DFT results

the reaction cyclo[C(CHCH3)CHCHCHCH]* → cyclo[C(CHCH2)CHCHCHCH]* + H* on Ir(111)
functional: harmonic transition-state theory on rev-vdW-DF2
remark: this method missed its lab check on barriers
log10 of the rate constant of the forward reaction in s⁻¹ at 200 °C: 6.5
log10 of the rate constant of the forward reaction in s⁻¹ at 300 °C: 7.6
log10 of the rate constant of the forward reaction in s⁻¹ at 400 °C: 8.4
common logarithm of the rate constant of the back reaction in s⁻¹ per site, at 300 °C and unit coverages: 6.0
log10 of the reaction probability per incident gas molecule at 300 °C: 0.0

Si(111) with an on-top H monolayer (one per top Si) plus an additional 0.9 HF per nm², recoil ejection of F from the surface, outermost F atom with 1 F-Si bond to the surface, recoil along the outward surface normal, 1.15 nm² cell, 0 K
functional: RPBE on r2SCAN geometries
remark: the same calculation in r2SCAN missed its lab check on differences between elements' cohesive energies
E_removal (neutral F to infinite separation, unrelaxed): 5.58 eV

breaking of the Si-N bond by OH⁻(aq) in SiN_x modeled as the cluster SiH(OH)2-NHSiH3, with 3 extra explicit water molecules and 1 M etchant, via an associative route
functional: ωB97M-V/SMD//B3LYP-D4
remark: this method missed its lab check
reactant complex (RC) electronic energy relative to infinitely separated reactants: -81.0 kJ mol⁻¹
ΔEel(separated reactants → TS1, Si–O formation + 2 H transfers): -29.3 kJ mol⁻¹
electronic energy of formation of the first intermediate (adduct) from the isolated reactants: -70.9 kJ mol⁻¹
TS2 electronic energy (H transfer, vs. free reactants): -35.2 kJ mol⁻¹
ΔE_elec of INT2 (adduct) vs. separated reactants: -46.3 kJ mol⁻¹
third-step (Si–N bond scission) transition-state electronic energy relative to the reactants at infinite separation: -44.6 kJ mol⁻¹

single V atom on free-standing graphene with a C monovacancy, where the atom settles on the sheet
functional: r2SCAN+rVV10
remark: this method missed its lab check
atom-to-midplane distance of the sheet: 1.29 Å

slab of Mo(110) with preadsorbed O (0.50 ML, 2×1 pattern, threefold hollow positions) and 10.7 Cl atoms subsequently adsorbed per nm², removal of one surface atom as MoCl3(g), A = 1.12 nm² per surface cell
functional: r2SCAN+rVV10
remark: not checked against measurements; a rebuilt layer, which a real surface needn't reach; an upper bound
removal energy at the easiest site found, with any ligands taken from the surface: 2.15 eV

amorphous InGaZnO4 of low density (5.53 g/cm³), O atom (bonded to 1 In, 1 Ga and 2 Zn; 2.86 Å from the defect) at interstitial H (charge +1; as a hydroxyl; nearest metals Zn at 2.4 Å, Ga at 2.5 Å, Ga at 2.5 Å, In at 2.6 Å and In at 3.0 Å)
functional: r²SCAN
remark: not checked against measurements; a learned potential made the glass; without the cell's charged background, about 0.2 eV higher per unit of positive charge; with the core hole its sign may differ
initial-state oxygen 1s core-electron binding energy minus its mean value in the film without defects: 0.41 eV
defect-induced initial-state shift in the O 1s binding energy of the same atom: 0.34 eV

gaseous Ta(NtBu)(NH2), name: amido(tert-butylimido)tantalum
functional: ωB97M-V//ωB97X-D3(BJ)
remark: not checked against measurements; spin-contaminated
anion VDE: 1.21 eV

gaseous BMe2(OEt)⁺, doublet, cation of: ethoxydimethylborane
functional: ωB97X-D3(BJ)
max Hirshfeld ρ_spin on one CH₃ ligand: 0.46
Hirshfeld spin on the OEt group: 0.19

an extra In atom in hydrogenated amorphous silicon, with 10% H, charge +1, mean over cells
functional: r²SCAN
remark: a learned potential made the glass; a saddle is unconfirmed
net spin moment at the transition state of migration: 0 μB
dNN(In) at the migration transition state: 2.60 Å
strain energy of the glass at the transition state of migration: 2.21 eV

gaseous AlCl2(OSiH3), name: dichloro(siloxo)aluminium
functional: binary-encounter-Bethe (BEB) theory on Hartree-Fock orbitals with an ωB97M-V threshold
remark: not checked against measurements
total cross section for ionization by electron impact at 100 eV: 12.9 Å²
total cross section for ionization by electron impact at 200 eV: 10.1 Å²
total cross section for ionization by electron impact at 500 eV: 5.83 Å²
total cross section for ionization by electron impact at 1000 eV: 3.51 Å²

gaseous P(O)H, name: hydridooxophosphorus
functional: ωB97M-V//ωB97X-D3(BJ)
multiplicity of the most stable spin state: 1

conversion of surface-bound Me-amd and CH3CH2OH into surface-bound HMe-amd and CH3CH2O on rhodium (111), HMe-amd: N,N'-dimethylacetamidine, Me-amd: N,N'-dimethylacetamidinate
functional: r2SCAN+rVV10//rev-vdW-DF2
remark: not checked against measurements; the slab's lower magnetic state isn't used
ΔrE for separately adsorbed species: -0.27 eV

non-crystalline In–Ga–Zn oxide with [In]:[Ga]:[Zn] = 1:1:4, O atom (bonded to 2 Ga and 1 Zn; 2.52 Å from the defect) at an O vacancy holding one H (charge +1; as H on metal; the missing O was bonded to 1 In, 1 Ga and 2 Zn; nearest metals Ga at 1.9 Å, Zn at 2.0 Å, In at 2.5 Å, Zn at 2.6 Å and Zn at 3.3 Å)
functional: HSE06 on r2SCAN geometries
remark: such values missed their lab check; a learned potential made the glass
C_Q (e²qQ/h) of ¹⁷O: 4.53 MHz

the aqueous cleavage of the Ga-N bond of Ga(OH)2(H2O)-NHGa(OH)2(H2O) (a cluster model of GaN) by acetic acid, 3 further explicit waters, etchant at 1 mol/L, a path on which the metal first binds the new group
functional: ωB97M-V/SMD//B3LYP-D4
remark: this method missed its lab check; the metal has fewer neighbors than in many solids, so may react far more easily than its film; the metal may hold too few waters; ωB97M-V's barriers on metals are below measured ones; forms with a further bridge, which can be much lower, were left out
effective activation Gibbs energy at 25 °C (maximum rise above the lowest preceding minimum, reactants included): 48.1 kJ mol⁻¹
decadic logarithm of the Eyring–Polanyi rate per bond in s⁻¹ at 25 °C with etchant at 1 mol dm⁻³: 4.4

CsCl-type RuAl(110) / C11b WSi2(110) junction, stack order bottom → top, 11:8 coincidence-lattice match, strained by at most 2.1%, twist angle 13° between consecutive crystals' close-packed rows
functional: GGA-PBEsol
remark: the same calculation in r2SCAN missed its lab check; an idealized interface
adhesion work Wa of WSi2 on underlying RuAl: 4.07 J/m^2

aqueous conversion of [WO2(C6H4O2)(OH)(H2O)]⁻ (distorted octahedral, singlet, ligand bound by 2 phenolic O) to [WO2(C6H4O2)(OH)]⁻ (trigonal bipyramidal, singlet, ligand bound by 2 phenolic O), balanced by liquid water; ligand, in any protonation state: catecholate
functional: ωB97M-V/SMD//B3LYP-D4 with no outer waters
remark: not checked against measurements
standard Gibbs free energy change at 25 °C: -2.8 kJ mol⁻¹

non-crystalline TiO2 with 4.1 surface OH groups per square nanometer, reaction O-H* + MoO2Cl2 → O-MoO2Cl* + HCl at a full inhibitor layer of aniline (bound by aniline + OH* → C6H6N* + H2O; 2.7 per nm²), less one molecule per cell,, slab cell with a surface area of 1.46 nm²
functional: r2SCAN+rVV10
remark: one patch of a glass that a learned potential made
qB(reacting O, TS) from Bader charge analysis: -1.13 e
qB(reacting H, TS) from Bader charge analysis: 0.50 e
qB(reacting Mo, TS) from Bader charge analysis: 2.59 e
qB(reacting Cl, TS) from Bader charge analysis: -0.53 e

the reaction Ti(NH3)Cl4* → TiCl4* + NH3* on N/Ti-terminated TiN(100)
functional: r2SCAN+rVV10//rev-vdW-DF2
remark: this method puts whole depositions too far uphill
ΔrE for separately adsorbed species: 0.16 eV

methyl-terminated OSG (SiCOH) with Me/Si ≈ 0.67 (Si27C18O45H54 cell), reaction Si-CH3 + H2O → Si-OH + CH4 of one molecule with one Si-CH3 bond, single site chosen for a low-energy transition state: bond length 1.83 Å, Si under attack with 3 O and 1 C neighbors, departing C with 3 H and 1 Si neighbors and angles to the bond of 110°, 111° and 113°
functional: PBE0-D3(BJ) on r2SCAN+rVV10 geometries
remark: the glass is a bond-switching model
calculated Eg(Γ) before the molecule arrives: 7.88 eV
calculated Γ-point band gap of the supercell in the pre-reaction complex: 7.96 eV
calculated zone-center band gap of the transition-state supercell: 7.24 eV
calculated zone-center band gap of the reacted supercell: 7.75 eV

the gas-phase reaction C6H5NH2 + Si(NH2)4 → NH3 + Si(NH2)3(NHC6H5), second reactant: a molecular model of an amino group; surface modeled: silicon nitride
functional: PBE0-D3(BJ)//ωB97X-D3(BJ)
remark: not checked against measurements
enthalpy of reaction at 298 K: -5.0 kJ mol⁻¹

amorphous Al2O3 with 7.2 OH per nm², MoO2Cl2 adsorbed on a full inhibitor layer of HCOOH (bound by HCOOH + OH* → CHO2* + H2O; 4.5 per nm²), 1.11 nm² cell
functional: transition-state theory on rev-vdW-DF2//r2SCAN+rVV10
remark: not checked against measurements; one patch of a glass that a learned potential made; the slab has a lower form; with estimated vibrations
Arrhenius desorption activation energy of the intact molecule at 400 °C: 0.80 eV
log10 of the molecular desorption rate constant in s⁻¹ at 250 °C: 10.1
log10 of the molecular desorption rate constant in s⁻¹ at 400 °C: 11.9
log10 of the molecular desorption rate constant in s⁻¹ at 550 °C: 12.9

clean Si(001)-2×1, with one Sb atom just under the site, reaction SiH2Cl2(g) → SiHCl2* + H* (dissociative adsorption) at the two atoms of one dimer (bare Si and bare Si), 2.36 nm² cell
functional: transition-state theory on RPBE//r2SCAN+rVV10
remark: r2SCAN+rVV10 missed its lab check on barriers
log10 of the rate in s⁻¹ per unoccupied site for gas-phase reactant at 1 Torr crossing the barrier at 400 °C: -3.0
log10 of the rate in s⁻¹ per unoccupied site for gas-phase reactant at 1 Torr crossing the barrier at 600 °C: -2.0
log10 of the rate in s⁻¹ per unoccupied site for gas-phase reactant at 1 Torr crossing the barrier at 800 °C: -1.3
log10 of the rate in s⁻¹ per unoccupied site for gas-phase reactant at 1 Torr crossing the barrier at 1000 °C: -0.9

cyclo[C(CH2CH3)(SiI2)CHCHCHCH] adsorbed on Ni/Si-terminated NiSi(111)
functional: rev-vdW-DF2
remark: this method missed its lab check
E_f (vs. CH4(g), SiH4(g), HI(g), H2(g)): 2.96 eV

surface reaction CH3CHCHCH2_ads → CH2CHCHCH2_ads + H_ads on single-crystal Ru(10-11)
functional: r2SCAN+rVV10//rev-vdW-DF2
remark: the same calculation in rev-vdW-DF2 missed its lab check
forward barrier Ea,fwd, referenced to the adsorbed reactant: 0.28 eV

cleavage of the WF(NH2)–F bond in gas-phase WF2(NH2)
functional: CCSD(T)//ωB97X-D3(BJ)
remark: not checked against measurements; a ground state's spin is unsure
0 K bond dissociation energy: 5.74 eV

the aqueous cleavage of the W-O bond of WO2(OH)-OWO2OH (a cluster model of WO3) by Cl⁻, 3 further explicit waters, etchant at 1 mol/L, an alternative to the lowest path found, a path on which the metal first binds the new group
functional: r2SCAN-D4/SMD//B3LYP-D4
remark: this method missed its lab check; the metal has fewer neighbors than in many solids, so may react far more easily than its film; the metal may hold too few waters; ωB97M-V's barriers on metals are below measured ones; forms with a further bridge, which can be much lower, were left out
effective activation Gibbs energy at 25 °C (maximum rise above the lowest preceding minimum, reactants included): 50.1 kJ mol⁻¹

gas-phase dissociative ionization e⁻ + GaMe3(C2H4) → GaMe2(C2H4) + CH3⁺ + 2 e⁻
functional: r2SCAN-D4//ωB97X-D3(BJ)
remark: not checked against measurements
thermochemical threshold Eth(0 K): 12.53 eV

the product complex of the gas-phase reaction Hf(CH3)2Cp2 + SiF(OSiH3)3 → Hf(CH3)Cp2F + Si(CH3)(OSiH3)3, singlet; second reactant: a molecular model of a fluoride; surface modeled: silica
functional: ωB97X-D3(BJ)
entropy with respect to the infinitely separated reactants (298 K, 1 bar): -189.6 J/(mol K)
Hirshfeld fragment charge (first reactant): 0.28 e

GaH2 + H⁻ channel of DEA to gaseous GaH3
functional: CCSD(T)//ωB97X-D3(BJ)
remark: not checked against measurements
thermochemical threshold Eth(0 K): 2.72 eV

intermediate of the gas-phase oxidative addition CoCp(CO) + Si2H6 → Co(SiH3)2Cp(CO), spin triplet, original bonds retained alongside the new ones
functional: PW6B95-D3(BJ)//ωB97X-D3(BJ)
remark: not checked against measurements
enthalpy minus the summed enthalpies of the isolated reactants, all at 298 K: -37.6 kJ mol⁻¹

non-crystalline In–Ga–Zn oxide with [In]:[Ga]:[Zn] = 2:1:1, O atom (bonded to 3 In and 1 Zn at 1.89 to 2.22 Å), defect-free, melt-quenched sample 5
functional: r²SCAN
remark: such values missed their lab check; a learned potential made the glass
C_Q (e²qQ/h) of ¹⁷O: 1.60 MHz
asymmetry ηQ of the quadrupole coupling tensor: 0.81

perovskite SrTiO3 with 1 Zr for Ti in 4 formula units, stress-free, space group P1, pseudocubic axes a ≤ b ≤ c, single domain at 0 K and fixed strain
functional: GGA-PBEsol
remark: the same calculation in r2SCAN+rVV10 missed its lab check; a very soft mode makes the permittivity uncertain along one axis; the cell is polar, so this may be a frozen ferroelectric's response; omits the quantum motion that keeps real SrTiO3 non-polar
average static dielectric constant: 90.2
static dielectric constant along a: 107
static permittivity εb: 111
static dielectric constant along c: 52.5